Li₂TaNbO₆ (space group R3), neutral vacant Li site (site 1 of 2), 40-atom cell, from the pure elements
functional: r²SCAN
formation energy E_f: 5.56 eV

2H-CuInO₂, (112̄0) slab, 6.6 Å film
functional: PBE+D4
remark: doubtful: it includes the strain energy of another functional's geometry
surface energy: 1.09 J/m²

MgSiP₂ (space group Pna2₁), (010) slab, 8.1 Å film
functional: r2SCAN+rVV10
ionization energy: 5.84 eV

ZrVSe₄ (space group Pc), (010) slab, 6.3 Å film
functional: GGA-PBEsol
surface energy: 0.73 J/m²

Ga₄Te₃S (space group P3m1)
functional: vdW-DF-C09
calculated widest gap in the density of states around EF: 0.404 eV
calculated ε(lowest unoccupied) − ε(highest occupied): 0.404 eV

CsAg₃Cl₄ (space group Pm3̄m)
functional: GGA-PBEsol
electron effective mass: 0.28 m0

NiAs-type VP
functional: GGA-PBEsol
density of states N(E) averaged over approximately EF ± 0.4 eV: 0.619 states/eV per atom

LiAlO₂ (space group P4₁2₁2), (001) slab, 7.8 Å film
functional: GGA-PBEsol
ionization energy: 6.34 eV

B20 NiSi (space group P213)
functional: r²SCAN
density of states N(E) averaged over approximately EF ± 0.4 eV: 0.327 states/eV per atom

Hf₂VS₄Se₂ (space group Cm), ultrathin sheet, 1 layer
functional: LDA
remark: doubtful: it includes the strain energy of another functional's geometry
formation energy: -1.29 eV/atom

γ-TiCu (space group P4/nmm), neutral vacant Cu site, 32-atom cell
functional: GGA-PBE
maximum displacement of a host atom from its unrelaxed position: 0.072 Å

ScAlN2 (space group P4/mmm), (110) surface, 8.6 Å film
functional: SCAN
electron affinity: 1.96 eV

chalcopyrite ZnSiAs₂ (space group I4̄2d)
functional: GGA-PBE
incompressibility: 67 GPa

SrCo₂Ge₂ (space group I4/mmm), (101) slab, 7.5 Å film
functional: GGA-PBE
E_vac − EF: 3.98 eV

AuAg₃ (space group P6₃/mmc), (0001) slab, 4.8 Å film
functional: WC
remark: doubtful
density of states N(E) averaged over approximately EF ± 0.2 eV: 0.277 states/eV per atom

Sc₃In₂N₅ (space group I4/mmm), (110) slab, 9.2 Å film
functional: PET-MAD-S 1.6 (machine-learned potential)
surface energy: 1.17 J/m²

MoAs₂ (space group C2/m)
functional: MACE-MPA-0 (machine-learned potential)
formation energy: -0.27 eV/atom

IrPt (space group R3̄m), neutral Pt-on-Ir antisite defect, 32-atom cell
functional: optB88-vdW
density of states N(E) averaged over approximately EF ± 0.4 eV: 1.319 states/eV per atom

Mg₃Zn₂O₅ (space group R3̄m), Bi dopant on a Zn site, 1 in 14
functional: GGA-PBEsol
calculated widest gap in the density of states around EF: 2.127 eV
calculated ε(lowest unoccupied) − ε(highest occupied): 0.000 eV

ScInN2 (space group P4/mmm), (110) surface, 4.6 Å film
functional: GGA-PBE
ionization energy: 3.75 eV

Mg5CdO6 (space group C2/m), (100) surface, 4.6 Å film
functional: PBE+D3
remark: doubtful: it includes the strain energy of another functional's geometry
surface energy: 2.86 J/m²

InAl₃P₄ (space group Cm)
functional: GGA-PBEsol
hole eff. mass (directional harmonic avg.): 0.376 m0

3R-NbSe₂ (space group R3m)
functional: rev-vdW-DF2
density of states N(E) averaged over approximately EF ± 0.2 eV: 0.877 states/eV per atom
average vF: 2.610 10⁵ m/s

SrF₂, (111)-oriented slab, about 10 Å thick
functional: GGA-PBE
calculated bandgap energy: 6.27 eV